DFT results

[r2SCAN with spin–orbit coupling] Pb2Te3 (space group C2/c), electrons (remark: The undoped crystal's own electrons and holes change the coefficient by 10 μV/K or more up to 10¹⁹ per cm³ at 600 K and up to 10²⁰ at 900 K, and the second set's often at heavier doping and lower temperature too. Those values, of which some even have their sign reversed, hang on the gap, and on giving electrons and holes the same relaxation time. r2SCAN usually makes a gap too narrow. HSE06 gives these bands a gap of 0.42 eV): thermoelectric power (TEP) at 900 K with doping of 1e+18 per cubic centimetre = 2 uV/K, thermoelectric power (TEP) at 900 K with doping of 1e+19 per cubic centimetre = -45 uV/K, thermoelectric power (TEP) at 900 K with doping of 1e+20 per cubic centimetre = -197 uV/K, thermoelectric power (TEP) at 900 K with doping of 1e+21 per cubic centimetre = -93 uV/K
[PBEsol with spin–orbit coupling] tetragonal Sn3PdBa (space group I4mm, No. 107): a-axis plasma energy = 4.7 eV, Drude plasma energy ħω_p in the c direction = 3.7 eV